First-principles data

We ran optB88-vdW//rev-vdW-DF2 on the reaction CH3OH* → CH2OH* + H* on Mo(321) precovered with 1.2 C6H6 per nm² (1.67 nm² cell) (remark: the same calculation in rev-vdW-DF2 missed its lab check on clean surfaces' barriers; any barrier to entering the layer is left out) and found that its transition-state energy referenced to the vapour-phase reactant is -0.29 eV. We ran RPBE//rev-vdW-DF2 on the reaction HCOOH* → HCOO* + H* on Ru(10-15) precovered with 1.8 (Cp) per nm² (1.69 nm² cell) (remark: any barrier to entering the layer is left out) and found that its transition-state energy referenced to the vapour-phase reactant is -0.09 eV. When the decomposition of adsorbed Ir(Me-amd)(CO)2 into Ir(CH3NC(CH3)NCH2)(CO)2* plus H* on iridium ((111) facet) preloaded with 11.2 Al per square nanometre (1.61 nm² cell, Me-amd: N,N'-dimethylacetamidinate) is calculated with optB88-vdW//rev-vdW-DF2 (remark: the same calculation in rev-vdW-DF2 missed its lab check on clean surfaces' barriers; the barrier may be far too high, as the path may not begin at the reactant's lowest pose; the search may have missed a lower arrangement of the layer; only an estimate, as no saddle converged), the transition-state energy referenced to the vapour-phase reactant is -2.75 eV. When the reaction Rh(C2H4)2(acac)* → Rh(C2H4)2* + acac* on Rh(111) precovered with 23.5 B per nm² (1.57 nm² cell, acac: acetylacetonate) is calculated with rev-vdW-DF2 (remark: this method missed its lab check on clean surfaces' barriers; the layer has a lower arrangement that the search missed; the surface itself rearranges; the search may have missed a lower arrangement of the layer; DFT didn't follow the whole path), the transition-state energy referenced to the vapour-phase reactant is -1.72 eV and the ΔΔE_TS (covered − clean, each vs. gas phase) is 0.30 eV.